Calculated properties

infinite-layer YNiO2 in P4/mmm by optPBE-vdW => computed energy band gap 0.00 eV
BaAgGa6 in #123 by LDA (remark: doubtful: it includes the strain energy of another functional's geometry) => ΔEf -0.33 eV/atom
GdI3O9 in #14 by PBEsol => computed energy band gap 2.99 eV
WTiSi2 in #31 by LDA => V/N 14.0 Å³/atom